crystal; space group; method; result
AsNiSr; I41md, no. 109; DFT-r2SCAN; "shortest Ni–As bond length 2.37 Å; shortest Sr–Ni bond length 3.14 Å"
HfMn2; P63/mmc, no. 194; DFT-r2SCAN; "dNN(Mn–Mn) 2.50 Å; shortest Hf–Mn bond length 2.98 Å"
ZrTi3Sb2P2; P3m1; DFT-r2SCAN; "shortest Ti–P bond length 2.46 Å; shortest Zr–P bond length 2.58 Å; shortest Ti–Sb bond length 2.81 Å"
BaCs2O7Ta2; I4/mmm, no. 139; DFT-r2SCAN; "shortest Ta–O bond length 1.84 Å; shortest Ba–O bond length 2.84 Å; shortest Cs–O bond length 2.94 Å"
Cs4NaNp3O12; I4/mmm; r2SCAN+U; "shortest Np–O bond length 1.85 Å; shortest Na–O bond length 2.55 Å; shortest Cs–O bond length 3.13 Å"
K4CeHo3O8; R-3m; r2SCAN+U; "shortest Ho–O bond length 2.29 Å; shortest Ce–O bond length 2.39 Å; shortest K–O bond length 2.74 Å"
Co2P2Sm; I4/mmm, no. 139; DFT-r2SCAN; "shortest Co–P bond length 2.23 Å; shortest Sm–P bond length 3.02 Å"
CuFe2Rh; I4/mmm, no. 139; DFT-r2SCAN; "shortest Fe–Cu bond length 2.60 Å; shortest Fe–Rh bond length 2.60 Å"
Sb; Imm2, no. 44; r2SCAN+rVV10; dNN(Sb–Sb) 2.86 Å
Fe4Hf5Ru; P4/mmm, no. 123; DFT-r2SCAN; "shortest Hf–Fe bond length 2.72 Å; shortest Hf–Ru bond length 2.78 Å"
CuRh2Ta; Fm-3m, no. 225; DFT-r2SCAN; "shortest Rh–Cu bond length 2.64 Å; shortest Ta–Rh bond length 2.64 Å"
Ag7F5Se; Cmcm, no. 63; DFT-r2SCAN; "shortest Ag–F bond length 2.30 Å; shortest Ag–Se bond length 2.70 Å"
CsFePuSe3; Cmcm, no. 63; r2SCAN+rVV10; "shortest Fe–Se bond length 2.43 Å; shortest Pu–Se bond length 2.87 Å; shortest Cs–Se bond length 3.60 Å"
CaCoLaY2; P4/mmm, no. 123; DFT-r2SCAN; "shortest La–Co bond length 2.65 Å; shortest Y–Co bond length 2.74 Å; shortest Ca–Y bond length 3.81 Å"
C8H12ClN3O; P-1, no. 2; r2SCAN+rVV10; "shortest H–N bond length 1.01 Å; shortest C–H bond length 1.08 Å; shortest C–N bond length 1.33 Å; shortest C–O bond length 1.36 Å; dNN(C–C) 1.38 Å; shortest H–Cl bond length 2.15 Å"
Sc4Se3Zn; Cmmm, no. 65; DFT-r2SCAN; "shortest Zn–Sc bond length 2.65 Å; shortest Sc–Se bond length 2.73 Å"
ScZr2Cu2; P4/mbm; DFT-r2SCAN; "dNN(Cu–Cu) 2.58 Å; shortest Zr–Cu bond length 2.75 Å; shortest Sc–Cu bond length 2.96 Å"
BaVO2(SeO3)F; Pbca; DFT-r2SCAN; "shortest V–O bond length 1.63 Å; shortest Se–O bond length 1.66 Å; shortest V–F bond length 2.02 Å; shortest Ba–F bond length 2.63 Å"
K3LuO8P2; P21/m, no. 11; DFT-r2SCAN; "shortest P–O bond length 1.52 Å; shortest Lu–O bond length 2.15 Å; shortest K–O bond length 2.62 Å"
GeRu2SiTh; I4mm, no. 107; DFT-r2SCAN; "shortest Ru–Si bond length 2.37 Å; shortest Ru–Ge bond length 2.46 Å; shortest Th–Ru bond length 3.20 Å"
Ga3Mn; Pnma, no. 62; DFT-r2SCAN; shortest Mn–Ga bond length 2.46 Å
C2H8Co2O8P2; P21/c, no. 14; r2SCAN+rVV10; "shortest H–O bond length 0.98 Å; shortest H–C bond length 1.09 Å; shortest P–O bond length 1.51 Å; shortest Co–O bond length 2.04 Å"
ErLiS2; R-3m, no. 166; DFT-r2SCAN; "shortest Er–S bond length 2.70 Å; shortest Li–S bond length 2.72 Å"
antiperovskite AuCa3N; -; DFT-r2SCAN; "shortest Ca–N bond length 2.40 Å; shortest Ca–Au bond length 3.40 Å"